DFT results

| Compound | Symmetry | Functional | Result | observed |
|---|---|---|---|---|
| LaGdCu2O2S2 | P4mm | HSE06 | calculated minimum vertical gap between the valence and conduction bands 2.75 eV | - |
| Fr2NiP2 | Cmcm | HSE06 | calculated minimum vertical gap between the valence and conduction bands 1.92 eV; calculated band gap including spin-orbit coupling 1.51 eV; calculated min. direct gap (incl. SOC) 1.89 eV | - |
| CsBa2MoF8 | P2/m, no. 10 | HSE06 | calculated minimum vertical gap between the valence and conduction bands 4.60 eV | - |
| C8H20Cl4CuN2O4 | P21/c, no. 14 | HSE06 | calculated minimum vertical gap between the valence and conduction bands 3.32 eV | - |
| BaBiO(AsO4) | C2/m, no. 12 | HSE06 | calculated minimum vertical gap between the valence and conduction bands 4.55 eV; calculated band gap including spin-orbit coupling 4.03 eV; calculated min. direct gap (incl. SOC) 4.28 eV | - |
| Sc2Cr2O7 | C2/m, no. 12 | HSE06 | calculated minimum vertical gap between the valence and conduction bands 3.46 eV | - |
| CdC2O4·3H2O | P-1, no. 2 | HSE06 | calculated minimum vertical gap between the valence and conduction bands 5.42 eV; calculated band gap including spin-orbit coupling 5.39 eV | - |
| LaNiPoO6 | C2, no. 5 | r²SCAN+U | calculated minimum vertical gap between the valence and conduction bands 1.15 eV; calculated band gap including spin-orbit coupling 1.05 eV | - |
| Na2PuF6 | Immm | HSE06 | calculated minimum vertical gap between the valence and conduction bands 3.64 eV | - |
| GeTa2O6 | Cc, no. 9 | HSE06 | calculated minimum vertical gap between the valence and conduction bands 3.35 eV; calculated band gap including spin-orbit coupling 3.28 eV; calculated min. direct gap (incl. SOC) 3.28 eV | - |
| NaHfAsSe | R3m, no. 160 | HSE06 | calculated minimum vertical gap between the valence and conduction bands 1.96 eV; calculated band gap including spin-orbit coupling 0.83 eV; calculated min. direct gap (incl. SOC) 1.76 eV | - |
| yttrium aluminum garnet (Y3Al5O12) | - | HSE06 | calculated minimum vertical gap between the valence and conduction bands 6.25 eV; calculated band gap including spin-orbit coupling 6.24 eV | band gap 6.5 eV (garnet, 298 K), band gap 6.6 eV (garnet) |
| Cs4IrO4 | C2/m, no. 12 | HSE06 | calculated minimum vertical gap between the valence and conduction bands 2.28 eV | - |
| Rb3NbF6 | P-1 | HSE06 | calculated minimum vertical gap between the valence and conduction bands 2.40 eV | - |
| C18H16ClNO | P21, no. 4 | HSE06 | calculated minimum vertical gap between the valence and conduction bands 4.27 eV; calculated band gap including spin-orbit coupling 4.17 eV | - |
| SrCdCoF6 | P-31c | HSE06 | calculated minimum vertical gap between the valence and conduction bands 4.38 eV | - |
| K2RhO2F | P-3m1 | HSE06 | calculated minimum vertical gap between the valence and conduction bands 3.69 eV; calculated band gap including spin-orbit coupling 3.22 eV | - |
| RbGdMnSe3 | Cmcm, no. 63 | HSE06 | calculated minimum vertical gap between the valence and conduction bands 2.98 eV | - |
| C9H21Cl2N3OPt | P-1 | HSE06 | calculated minimum vertical gap between the valence and conduction bands 4.33 eV; calculated band gap including spin-orbit coupling 4.16 eV; calculated min. direct gap (incl. SOC) 4.18 eV | - |
| Li2ZnAt4 | I-42m, no. 121 | HSE06 | calculated minimum vertical gap between the valence and conduction bands 3.28 eV; calculated band gap including spin-orbit coupling 2.30 eV; calculated min. direct gap (incl. SOC) 2.30 eV | - |
| ZnSnSbP | I212121, no. 24 | HSE06 | calculated minimum vertical gap between the valence and conduction bands 0.52 eV; calculated band gap including spin-orbit coupling 0.39 eV; calculated min. direct gap (incl. SOC) 0.39 eV | - |
| Ti2GeO6 | P42/mnm, no. 136 | GW (G0W0 from r²SCAN) | calculated minimum vertical gap between the valence and conduction bands 3.12 eV; spectral weight of the quasiparticle peak at the VBM 0.73; Z factor at the conduction band edge 0.75; calculated band gap including spin-orbit coupling 3.12 eV; calculated min. direct gap (incl. SOC) 3.12 eV | - |
| CeAl2PuO6 | C2, no. 5 | HSE06 | calculated minimum vertical gap between the valence and conduction bands 2.65 eV | - |
| KTl2VS4 | Pmn21, no. 31 | r²SCAN+rVV10 | calculated minimum vertical gap between the valence and conduction bands 1.45 eV; calculated band gap including spin-orbit coupling 1.25 eV | - |